Computed values

According to r²SCAN+rVV10, a surface Ru atom (bonded to O, H and 9 Ru; 1.2 Å below the adsorbate-free surface's top heavy atom; one of 3 alike) beside intact adsorbed SiH(NMe2)3 on Ru(0001) with one hcp-bound O atom per four top-layer Ru atoms (2×2 periodicity) (areal coverage of 0.99 per square nanometer) (remark: at best metastable, as a reacted form is lower) has an internuclear distance of the ruthenium-oxygen bond of 2.02 Å, an internuclear distance of the ruthenium-hydrogen bond of 2.03 Å, a minimum bond distance r_min(Ru–Ru) of 2.58 Å and a maximum Ru–Ru bond length of 2.83 Å.